{"compound": "GaSe", "system": "neutral Se vacancy in a sheet, under -0.8% of biaxial strain in its plane, 36-atom cell", "method": "revPBE+D3(BJ)", "ionization energy [eV]": 5.43}
{"compound": "(100)-oriented orthorhombic GeSe₂ surface", "space_group": "#43", "system": "thickness t = 9.8 Å", "method": "HSE06@PBE", "ionization energy [eV]": 5.98}
{"compound": "(11-20)-oriented rhombohedral LiSbTe₂ surface", "space_group": "#166", "system": "thickness t = 4.3 Å", "method": "PBEsol", "ionization energy [eV]": 4.58}
{"compound": "(110)-oriented zinc-blende GaN surface", "space_group": "#216", "system": "thickness t = 7.9 Å", "observed": "GaN (P63mc): ionisation energy = 7.5 eV (p-type; sum of electron affinity and band gap)", "method": "PBEsol", "ionization energy [eV]": 5.79}
{"compound": "WMoSe4", "space_group": "Pmmn", "system": "sheet, 4 layers", "method": "HSE06", "ionization energy [eV]": 5.28}
{"compound": "(10-10)-oriented 2H-GaAs surface", "system": "thickness t = 7.0 Å", "observed": "GaAs (F-43m): ionisation energy = 5.5 eV (sum of gap and electron affinity)", "method": "PBE", "ionization energy [eV]": 4.97}
{"compound": "(100)-oriented O'3-NaNiO₂ surface", "space_group": "#12", "system": "thickness t = 10.0 Å", "method": "r2SCAN", "ionization energy [eV]": 5.83}
{"compound": "cuprite-type Ag2O", "space_group": "Pn-3m", "system": "(111) surface, 8.0 Å film", "method": "HSE06+D3(BJ)-ATM", "ionization energy [eV]": 5.46}
{"compound": "(110)-oriented 3C-SiC surface", "system": "7.7-Å-thick slab passivated with hydrogen", "method": "PBEsol+D3", "ionization energy [eV]": 5.14}
{"compound": "diamond cubic Si", "space_group": "Fd-3m", "system": "(001) surface, 10.9 Å film, hydrogen-capped", "method": "r2SCAN", "ionization energy [eV]": 5.18}
{"compound": "Pb2CGe", "space_group": "R3m", "system": "(11-20) surface, 4.0 Å film", "method": "PBEsol", "ionization energy [eV]": 4.47}
{"compound": "(110)-oriented CdTe surface", "system": "thickness t = 9.4 Å", "observed": "ionisation energy = 5.78 eV ((110) face, photothreshold)", "method": "revPBE", "ionization energy [eV]": 5.22}
{"compound": "(111)-oriented vacancy-ordered double perovskite Rb₂PtI₆ surface", "system": "thickness t = 19.3 Å", "method": "LDA", "ionization energy [eV]": 5.49}
{"compound": "(010)-oriented monoclinic MgZnO₂ surface", "space_group": "#8", "system": "thickness t = 6.6 Å", "method": "LDA", "ionization energy [eV]": 5.81}
{"compound": "Zn5SSe2Te2", "space_group": "R3m", "system": "(11-20) surface, 4.1 Å film", "method": "PBE", "ionization energy [eV]": 5.70}
{"compound": "(110)-oriented tetragonal CsTlClI surface", "space_group": "#99", "system": "thickness t = 10.3 Å", "method": "r2SCAN+D3(BJ)", "ionization energy [eV]": 5.18}